{"formula": "TaZrB3", "sg": "Cmcm", "xc": "r2SCAN", "C44 [GPa]": 228, "C55 [GPa]": 269, "C66 [GPa]": 258}